Simulation summary

| Formula | Case | Functional | Remark | Result |
|---|---|---|---|---|
| shorted PbZr0.5Ti0.5O3-based FeCAP (P4mm phase, (001) orientation) with Au(001) electrodes | 16 cation planes thick, ending in (Zr,Ti)O2 below and PbO above, ordered alloy, fcc Au strained to fit the film, abrupt single-domain model, polarized away from the top interface | RPBE on r²SCAN+rVV10 geometries | the same calculation in HSE06 missed its lab check; sensitive to the k-mesh | Schottky barrier for electrons ΦBn (P away from the contact) 2.13 eV; φBn at the interface where P points from the film into the electrode 0.57 eV; φBp at the interface where P points from the electrode into the film 0.38 eV; φBp at the interface where P points from the film into the electrode 1.94 eV |
| α-cristobalite SiO2(101) with 4.9 OCH3 per nm² | C atom (in C3H9Si; bonded to 3 H and Si; one of 3 alike) of reacted SiMe3(NMe2) (split into C3H9Si (on O) and C3H9N (with CH3 from the slab, with no bond to the surface)), coverage 0.61 per nm² | HSE06 ΔSCF on r²SCAN+rVV10 geometries | its lab check passed, but had no case like this; other products may be lower | C 1s BE (vs. E_vac of the adsorbate-free surface, one-point calibration to experiment) 288.70 eV |